Simulation summary

Calculations on the reaction C4H9O2* + H* → C4H10O2 at a full inhibitor layer of butanal (bound by butanal + H* → C4H9O*; 3.0 per nm²) on hydroxylated monoclinic ZrO2(-111), with 4.5 bridging OH per nm² (1.33 nm² cell) with r²SCAN+rVV10 (remark: the reference surface relaxed to a lower form) yield a transition-state Bader charge of the reacting H atom of 0.61 e.
Calculations on the reaction Ru(tmm)(CO)3 → Ru(tmm)(CO)2* + CO (Ru(tmm)(CO)3 = tricarbonyl(trimethylenemethane)ruthenium) at a full inhibitor layer of butylphosphonic acid (bound by BuPO3H2 + OH* → PC4H10O3* + H2O; 5.4 per nm²), less one molecule per cell, on amorphous Al2O3 with 7.2 OH/nm² (in-plane cell area 1.11 nm², pressure of the gas 10 Pa) with transition-state theory on HSE06-D3(BJ)//r²SCAN+rVV10 (remark: not checked against measurements; a structure isn't fully relaxed; from a constrained structure, not a true saddle; one patch of a glass that a learned potential made; other bonds change too; the final products' energy is unknown; the reference layer relaxed to a lower form; the slab has a lower form; with estimated vibrations) yield a lg(r_net / s⁻¹) per site, competing pathways excluded, T = 150 °C of -72.0, a lg(r_net / s⁻¹) per site, competing pathways excluded, T = 250 °C of -58.3 and a lg(r_net / s⁻¹) per site, competing pathways excluded, T = 350 °C of -49.0.
With r²SCAN+rVV10, we obtain for W_5 on F-terminated TiN(111), F filling every site of the next N layer (unreacted on the surface) (remark: this method missed its lab check; a larger cell may hold a lower, longer shape; rests on an intact structure that is metastable against reacting with the surface; an idealized termination) an energy of the heaped or upright form less the flat-lying form of -3.56 eV.
With PBEsol on HSE06 geometries, we obtain for a Te_Si-V_Si pair in diamond cubic Si in Fd-3m, no. 227 (charge +1, spin 1/2, about Cs symmetry, nucleus: Si with 3 Si at 2.34 Å, with the most spin) (remark: the isotropic part lacks core polarization) a ²⁹Si isotropic hf coupling (A_xx + A_yy + A_zz)/3 of -215 MHz and an axial component b of the ²⁹Si hyperfine tensor (A∥ = a + 2b) of -41.4 MHz.